Calculated properties

| crystal | symmetry | case | method | remark | theoretical band gap [eV] | observed |
|---|---|---|---|---|---|---|
| Hf1 Mo1 N6 Zr4 | P3m1, no. 156 | - | WC | - | 0.00 | - |
| Ca1 Ga4 Y1 Zn2 | Amm2, no. 38 | - | HSE06 | - | 0.00 | - |
| CdZn4S4Te | R3m | - | HSE06 | - | 1.01 | - |
| CaHgCl2 | R-3m | +3.38% shear strain between [0001] and [11-20] | WC | - | 3.16 | - |
| BeZnGe2As4 | I-4 | - | HISS | - | 1.68 | - |
| HgBiOSe | C2 | on the lattice of HgBiOS | HSE06 | - | 1.63 | - |
| Cs2 Mg1 Pb1 S3 Se1 | Cm, no. 8 | - | HSE06 | - | 2.37 | - |
| rock-salt NaBr | Fm-3m | +2% uniaxial strain along [110], other dimensions held | HSE06@PBE | - | 5.20 | unstrained NaBr (NaCl structure, Fm-3m): band gap 7.5 eV |
| β1-Cu₃Al | - | - | rev-vdW-DF2 | - | 0.00 | - |
| In2 Mo1 O8 Sb1 | Cmmm, no. 65 | - | HSE06 | not the ground state | 2.15 | - |
| CuIn2BiSe2 | I-4m2 | - | HSE06 | - | 0.00 | - |
| Mg3 S4 Se2 Zn3 | P4mm, no. 99 | - | r²SCAN+SOC | - | 0.78 | - |
| Rb2SrCaAs2 | P-4m2 | - | HISS | - | 1.98 | - |
| NiCuSb2 | P-3m1 | +1% biaxial strain in the (11-20) plane | optB88-vdW | - | 0.00 | - |
| MoSi3C4 | Cm | - | HSE06 | - | 0.00 | - |
| Au1 F6 Rb1 | R3̄, no. 148 | - | RS-DDH | - | 6.72 | - |